Computed values

tetragonal BaPt₄Si₄ (space group I4/m, no. 87), (001)-oriented surface, slab thickness = 4.6 Å by MS0 (remark: doubtful) → density of electronic states g(E) within roughly 0.2 eV on either side of the Fermi level 0.318 states/eV per atom
trigonal Mg₅ZnO₆ (space group P3̄m1, no. 164), neutral vacancy on the O sublattice (V_{O}) (site 3 of 3), 48-atom supercell by revPBE0 → calculated widest DOS gap near the Fermi level E_F 3.929 eV, calculated gap between the highest occupied and lowest unoccupied levels 3.929 eV
triclinic ZnAl₂SeTe₃ (space group P1, no. 1), Ga incorporated on the Al sublattice (Ga_{Al}) (site 2 of 2), 10% Ga substitution by r2SCAN+D4 → calculated widest DOS gap near the Fermi level E_F 1.901 eV, calculated gap between the highest occupied and lowest unoccupied levels 1.901 eV
MgAl2O4 (space group I41/amd), Ge substituting for Mg, 1 in 4 by DFT (LDA) (remark: doubtful: it includes the strain energy of another functional's geometry) → energy of substitution 5.58 eV
hexagonal URuAl (space group P6̄2m, no. 189), neutral Al self-interstitial (Alᵢ), 27-atom supercell by DFT-PBEsol → density of electronic states g(E) within roughly 0.4 eV on either side of the Fermi level 1.567 states/eV per atom, spin polarisation of the electronic states near the Fermi level 27.15 %, total magnetic moment per cell 8.828 Bohr magnetons, maximum local spin moment 1.422 Bohr magnetons
tetragonal Ca₂Ni₄PAs₃ (space group P4̄m2, no. 115), S incorporated on the P sublattice (S_{P}), 1-in-4 replacement by DFT-PBEsol → density of electronic states g(E) within roughly 0.4 eV on either side of the Fermi level 0.566 states/eV per atom
monoclinic InAl₃AsSb₃ (space group Cm, no. 8) by DFT-PBEsol → electron effective mass m* 0.08 m_0
tetragonal V₂PdCu (space group P4/mmm, no. 123), neutral vacancy on the Cu sublattice (v_{Cu}), relative to the pure elements, supercell of 32 atoms by SCAN+rVV10 (remark: doubtful: it includes the strain energy of another functional's geometry) → E_f 2.12 eV